First-principles data

At the RPBE level, NiCuIn (space group P3m1) (remark: doubtful: it includes the strain energy of another functional's geometry) shows a heat of formation of 0.07 eV atom⁻¹.
At the PET-OMAD-S+D3(BJ) (machine-learned potential) level, ordered Al0.2Sc0.4In0.4N (space group #160) shows a heat of formation of -1.09 eV atom⁻¹.